the gas-phase protolysis RuCl4 + N2H4 → Ru(NH2NH)Cl3 + HCl was studied in CCSD(T)//ωB97X-D3(BJ) (remark: the same calculation in ωB97M-V missed its lab check on activation energies; a ground state's spin is unsure; its basis overbinds saddles with such heavy atoms, so the barrier is probably too low), where its activation enthalpy at 298 K (from separated reactants, triplet path) equals -73.7 kJ/mol. SnCl$_4$ + (CH$_3$)$_3$CNH$_2$ → Sn((CH$_3$)$_3$CNH)Cl$_3$ + HCl (protonolysis, gas phase) was studied in r2SCAN-D4//ωB97X-D3(BJ) (remark: the same calculation in ωB97M-V missed its lab check on activation energies; the saddle lies below the separated products), where its activation enthalpy at 298 K (from separated reactants, singlet path) equals 24.6 kJ/mol. the gas-phase oxidative addition IrCp(CO) + HBr → IrHCpBr(CO) was studied in r2SCAN-D4//ωB97X-D3(BJ) (remark: the same calculation in ωB97M-V missed its lab check on activation energies; strong spin-orbit coupling is left out), where its activation enthalpy at 298 K (from separated reactants, triplet path) equals -42.0 kJ/mol. Within PBE0-D3(BJ)//ωB97X-D3(BJ), the gas-phase protolysis TaH3Cp2 + CH3C(O)OH → TaH2(CH3C(O)O)Cp2 + H2 (remark: the same calculation in ωB97M-V missed its lab check on activation energies; part of the path wasn't followed, so the barrier may be higher) is found to have an activation enthalpy at 298 K (from separated reactants, singlet path) of 76.4 kJ/mol. the gas-phase oxidative addition MoCp2 + GeH4 → MoH(GeH3)Cp2 was studied in ωB97M-V//ωB97X-D3(BJ) (remark: this method missed its lab check on activation energies; spin-contaminated), where its activation enthalpy at 298 K (from separated reactants, singlet path) equals 31.6 kJ/mol. Within PW6B95-D3(BJ)//ωB97X-D3(BJ), the Al(CH$_3$CH)(C$_2$H$_5$)$_2$ + OH abstraction channel of the gas-phase O + Al(C$_2$H$_5$)$_3$ reaction (remark: the same calculation in ωB97M-V missed its lab check on activation energies; the saddle lies below the separated products) is found to have an activation enthalpy at 298 K (from separated reactants, triplet path) of -161.8 kJ/mol. the gas-phase ligand-exchange reaction SiH$_2$F$_2$ + AlH$_3$ → SiH$_3$F + AlH$_2$F was studied in PBE0-D3(BJ)//ωB97X-D3(BJ) (remark: not checked against measurements), where its activation enthalpy at 298 K (from separated reactants, singlet path) equals -18.2 kJ/mol. the gas-phase reaction SnCl$_3$F + HF → SnCl$_2$F$_2$ + HCl was studied in CCSD(T)//ωB97X-D3(BJ) (remark: the same calculation in ωB97M-V missed its lab check on activation energies; its basis overbinds saddles with such heavy atoms, so the barrier is probably too low), where its activation enthalpy at 298 K (from separated reactants, singlet path) equals 59.8 kJ/mol.